When the gas-phase dissociation CoCl2(PMe3)⁻ → CoCl2⁻ + PMe3 is calculated with ωB97M-V//ωB97X-D3(BJ) (remark: not checked against measurements), the ΔE of dissociation at 0 K is 0.51 eV.

We ran RPBE//r2SCAN+rVV10 on the reaction MoOCl4 → MoOCl3* + Cl* (dissociative adsorption) on bare W(110) (1.13 nm² cell) (remark: not checked against measurements; a structure isn't fully relaxed) and found that its reaction energy at the most stable site found, from separated reactants to product is -4.39 eV.

When the dissociation of CF₃CH₂CF₃⁺ into CF₃CH₂ and CF₃⁺ in the gas phase (parent molecule: 1,1,1,3,3,3-hexafluoropropane) is calculated with ωB97M-V//ωB97X-D3(BJ) (remark: not checked against measurements), the ΔE of dissociation at 0 K is 0.54 eV.

We ran r²SCAN on slip by 1/6[112̄] on the (111) plane in CdSe in #216 (glide set, on the plane adjacent to a pre-existing intrinsic stacking fault, as in twinning) (remark: not checked against measurements) and found that its γus (normal relaxation only, referenced to perfect crystal) is 575 mJ/m², its fractional slip displacement at the energy maximum, relaxed only along the plane normal is 0.5, its maximum restoring stress, relaxation along the plane normal only is 7.68 GPa and its generalized stacking fault energy (GSFE) at the end of the slip path, referenced to the perfect crystal, relaxed only normal to the fault plane is 1.3 mJ/m².

We ran r2SCAN+rVV10 on Ta_3/α-cristobalite SiO₂(101), F coverage 4.9 per nm² (remark: this method missed its lab check; reactions weren't searched for, so a lower one may exist) and found that its energy of the surface-bond-breaking configuration relative to the lowest-energy intact configuration is -2.02 eV.

When the gas-phase dissociation SiBr⁺ → Si + Br⁺ is calculated with ωB97M-V//ωB97X-D3(BJ) (remark: not checked against measurements), the ΔE of dissociation at 0 K is 8.34 eV.

When an isolated neutral Au–Au atom pair (spin treatment: unrestricted, state: lowest found) is calculated with scalar-relativistic r2SCAN, the ⟨S²⟩ value at R = 1.6 Å is 0.00, the ⟨S²⟩ value at R = 1.8 Å is 0.00, the ⟨S²⟩ value at R = 2 Å is 0.00, the ⟨S²⟩ value at R = 2.2 Å is 0.00 and the ⟨S²⟩ value at R = 2.4 Å is 0.00.

When Si–N bond cleavage by aqueous OH⁻ in the silicon nitride cluster model Si(NH₂)(OH)₂-NH₂ (with 3 extra explicit water molecules and 1 M etchant, via an associative route) is calculated with LC-ωPBE-D3(BJ)/SMD//B3LYP-D4 (remark: this method missed its lab check; in ωB97M-V/SMD it lies below a neighboring minimum, so is no barrier from that side), the ΔG(TS5) vs. separated reactants (H transfer, 25 °C) is 12.1 kJ/mol and the ΔG(isolated reactants → TS6) at 25 °C with the Si-N bond breaking in TS6 is 13.8 kJ/mol.

When the reaction CN* → C* + N* on Si-terminated NbSi2(10-12) is calculated with optB88-vdW//rev-vdW-DF2 (remark: the same calculation in rev-vdW-DF2 missed its lab check; the surface itself rearranges; a much lower path may exist), the energy barrier for the surface reaction from the adsorbed initial state is 1.38 eV.

We ran optB86b-vdW on r2SCAN geometries on vacancy-mediated Co diffusion in Nb₂N in #162 (Nb sublattice, paired with V_Nb, rich limits at the elemental references or the onset of spontaneous vacancy formation, other compounds not considered) (remark: the same calculation in r2SCAN missed its lab check; a lower path may be missing; diffusion in real samples may be far faster) and found that its Q with thermal equilibrium vacancies (Nb-rich limit) is 5.35 eV and its Q with thermal equilibrium vacancies (N-rich limit) is 3.77 eV.

When gaseous PCl2(OiPr) (name: dichloro(isopropoxy)phosphine) is calculated with ωB97M-V//ωB97X-D3(BJ), the P 3p weight in the excess-electron MO of the relaxed anion is 70 %, the Cl 3p weight in the excess-electron MO of the relaxed anion is 19 %, the O 2p weight in the excess-electron MO of the relaxed anion is 5 % and the rms radius of the added electron's orbital at the anion equilibrium geometry is 1.8 angstrom.

We ran rev-vdW-DF2 on the band of the C-H stretch of CH3 bonded to N (the highest in wavenumber of 4 such; one mode per cell) at the reacting site after the step N-H* + Hf(NEtMe)4 → N-Hf(NEtMe)3* + HNEtMe on (0001) face of beta-Si₃N₄ carrying 6.0 NH₂ sites and 6.0 NH sites per nm² (cell covering 1.5 square nanometres) (remark: the product may have lower forms) and found that its average length of the stretching bonds is 1.098 angstrom.